Computed values

crystal  symmetry  case  theory  remark  result  experiment
rhombohedral LaBiSc2O6  R3  -  SevenNet-l3i5 (machine-learned potential)  -  wavenumber of the lowest-lying optical phonon at the Brillouin zone centre (negative if imaginary) 101.8 cm^-1  -
ZrHf2SSe5  P3m1  at 1 GPa  r²SCAN+rVV10  -  computed lowest direct band-gap energy E_dir 1.209 eV  -
rhombohedral Sb2S2Te  R-3m  -  PET-OMAD-S+D3(BJ) (machine-learned potential)  -  G_VRH 22.25 GPa; aggregate Young's modulus Y (VRH) 57.41 GPa; second-order elastic constant C11 76.87 GPa; second-order elastic constant C12 28.01 GPa; second-order elastic constant C13 34.57 GPa; second-order elastic constant C33 62.55 GPa  -
tetragonal Ru2Cu3  I4/mmm  -  rev-vdW-DF2  -  V/N 12.6 Å3/atom  -
tetragonal NaCu2VSe4  P-42m  -  PET-OMAD-S (machine-learned potential)  -  V/N 26.8 Å3/atom  -
rhombohedral ScIn2AlN4  R-3m  at 8 GPa  GGA-PBEsol  -  V/N 10.8 Å3/atom  -
orthorhombic AgCuHfSe3  Cmcm  -  optB86b-vdW  doubtful: it includes the strain energy of another functional's geometry  E_f -0.66 eV atom⁻¹  -
rhombohedral Ti2AlC  R-3m  -  r²SCAN  -  cell parameter a 3.056 Å; lattice parameter c 20.66 Å; crystallographic density D_x 4.017 g/cm3; mean nearest-neighbour distance 2.302 Å; shortest C nearest-neighbour distance 2.103 Å; longest center-to-vertex distance in the C coordination polyhedron 2.103 Å  Ti2AlC (211 MAX phase, P63/mmc): density 4.1 g/cm³